Calculated properties

Calculations on CuHgMn2O6 [P-1, no. 2] with HSEsol (remark: the magnetic order is undecided) yield a net magnetization of 0.00 μB/atom.
Calculations on Cs3MnH5 [I4/mcm] with DFT (r2SCAN) yield an enthalpy of formation of -0.26 eV/atom.
Calculations on stannite CuZn2GaSe4 [I-42m] (temperature: 600, bands: hse06, carriers: holes, doping: 19) with phonons at Γ and the response to a field (r2SCAN) yield a static dielectric constant used in AMSET of 10.4 and an effective POP energy of 30 meV.
With r2SCAN+U, we obtain for CuZnMoO5 [C2/m] a V/N of 13.8 A^3/atom.
With AMSET without the carriers' screening of phonons (r2SCAN's bands fitted to HSE06's, with spin-orbit coupling), we obtain for CdBeSe2 [Pna2_1, no. 33] a μ_p at 300 K from AMSET of 33 cm2/V·s, an AMSET-calculated p-type power factor maximized over carrier concentration at 300 K of 4.2 μW/(cm K²), a Seebeck coefficient calculated with AMSET at 300 K and a hole concentration of 10¹⁹ cm⁻³ of 258 μV/K, a maximum p-type thermoelectric figure of merit at 300 K (assumed κ_L) of 0.11, a hole drift mobility along the second-best axis at T = 300 K from AMSET of 28 cm2/V·s and a hole POP scattering rate at 300 K (undoped crystal) of 72.6 per ps.
Calculations on ordered CdSe0.75S0.25 [Pmn2_1, no. 31] with r2SCAN+rVV10 yield an enthalpy of formation of -0.74 eV/atom.
Calculations on Ce3Th4O14 [C2/m] with r2SCAN+rVV10 yield a shear modulus G of 87 GPa and a tensile modulus of 228 GPa.
Calculations on ditungsten carbide (W2C) [P-31m, no. 162] with the Boltzmann equation for a metal (on r2SCAN's electron-phonon coupling, with PBEsol's spin-orbit correction) yield a r2SCAN electron mean free path at 300 K, including any spin-orbit correction of 2.0 nm, a phonon contribution to the electrical resistivity at 300 K at the r2SCAN level, with any spin-orbit coupling (SOC) correction included of 60.71 micro-ohm cm, a 300 K resistivity of 8-nm-wide square nanowires from r2SCAN, corrected for spin-orbit interaction where applicable of 67.8 micro-ohm cm, a Drude relaxation time at 300 K (r2SCAN, with any spin-orbit correction) of 4.0 fs, a resistivity anisotropy ρ_max/ρ_min of 1.11 and a ρ_ph(300 K) along the most conductive axis of 56.72 micro-ohm cm.
With DFT (r2SCAN), we obtain for MgCd3Te4 [I-42m] a mass density of 5.19 g/cc, a ΔE vs. competing phases of 2 meV atom⁻¹ and a cohesive energy E_c of 2.44 eV/atom.
Calculations on SrSnS3 [Pnma, no. 62] with HSE06+D3 yield a net magnetization of 0.00 μB/atom.
With DFT (r2SCAN), we obtain for Mn6FeCo [P4/mmm, no. 123] a shear modulus G of 78 GPa and a tensile modulus of 191 GPa.
With DFT (r2SCAN), we obtain for AgAsSe [Pnma, no. 62] a mass density of 5.66 g/cc, a ΔE vs. competing phases of 31 meV atom⁻¹, a cohesive energy E_c of 2.84 eV/atom and a density of states at the Fermi energy of 0.07 per eV per atom.